DFT results

Task: estimate the RPBE result for Sb on the Si site at the (112)[1-10] symmetric tilt grain boundary in C11b MoSi2 (one solute atom per 0.82 nm²) (remark: not checked against measurements; the solute relaxes over 1 Å off that site).
Answer: segregation energy from a substitutional site in bulk MoSi2 (negative if bound) (most stable site) -0.94 eV